First-principles data

Q: What does harmonic transition-state theory on optB88-vdW//rev-vdW-DF2 give for cleavage of AlH2(CH3O)* into AlH(CH3O)* + H* on a D0₂₃ ZrAl3(110) slab terminated by Al (remark: the same calculation in rev-vdW-DF2 missed its lab check on barriers)?
A: The log10 of the forward rate constant in s⁻¹ at 200 °C is 10.9, the log10 of the forward rate constant in s⁻¹ at 300 °C is 11.4, the log10 of the forward rate constant in s⁻¹ at 400 °C is 11.7, the log10 of the reverse reaction rate per site in s⁻¹ at unit coverages and 300 °C is 12.1 and the log10 γ at 300 °C, γ = reaction probability per gas-surface collision is 0.0.

Task: estimate the harmonic transition-state theory on rev-vdW-DF2 result for the reaction NiCl2* + H* → NiCl* + HCl* on Al-terminated NiAl(100) (remark: this method missed its lab check on barriers; freeing the products takes more than this barrier; only an estimate, as no saddle converged; a reactant or product has no intact minimum).
Answer: log10 of the site-normalized forward rate constant in s⁻¹ at unit coverages, 200 °C -8.7, log10 of the site-normalized forward rate constant in s⁻¹ at unit coverages, 300 °C -4.8 and log10 of the site-normalized forward rate constant in s⁻¹ at unit coverages, 400 °C -2.0